formula  space group  method  remark  magnetization M [μB/atom]
Ca2 In1 O10 Ta3  P4/mmm, No. 123  DFT (r2SCAN)  -  0.00
H3 Li1 Pd4  Immm, No. 71  DFT (r2SCAN)  -  0.00
Li2 Pt1  P6/mmm, No. 191  DFT (r2SCAN)  -  0.00
I1 N1 O6 Rb2  Pc, No. 7  r2SCAN+rVV10  -  0.00
Au2 K1  Fd-3m, No. 227  DFT (r2SCAN)  -  0.00
Hg2 Pd1  P4/mmm, No. 123  DFT (r2SCAN)  -  0.00
Ba4 Pt1 S3  P4/mmm, No. 123  DFT (r2SCAN)  -  0.00
Cs1 F3 Sn1  R3c, No. 161  rev-vdW-DF2  -  0.00
Tl2Si4O9  P63/m  DFT (r2SCAN)  -  0.00
Cs1 Hg1 Sb1  P6_3/mmc, No. 194  optB86b-vdW  -  0.00
LiNiH3  Cmmm  DFT (r2SCAN)  -  0.00
Li2CaC6P  R3m  r2SCAN+rVV10  -  0.00
As5 Sb3 Si4 Zn4  P1, No. 1  DFT (r2SCAN)  -  0.00
H2 Rh1 Sc2  I4/mmm, No. 139  r2SCAN+rVV10  -  0.00
Ag1 Al1 Te2  P-4m2, No. 115  r2SCAN+rVV10  -  0.00
O6 Rh1 Sc3  C2/m, No. 12  r2SCAN+rVV10  -  0.00
Bi3 O6 Y1  Ia-3, No. 206  hybrid DFT (HSE06)  -  0.00
B1 Na1 O2  Pnma, No. 62  DFT (r2SCAN)  -  0.00
Hf2 In5  P4/mbm, No. 127  DFT (r2SCAN)  -  0.00
Al1 Li1 S4 Si1  I-4, No. 82  r2SCANh  -  0.00
Cs1 Cu1 O2  Cmcm, No. 63  DFT (r2SCAN)  -  0.00
As1 Nd1 Ni1  P6_3/mmc, No. 194  DFT (r2SCAN)  4f moments left out  0.00
Li1 Na3 O5 W1  P-1, No. 2  DFT (r2SCAN)  -  0.00
Pt1 W1  Pmma, No. 51  DFT (r2SCAN)  -  0.00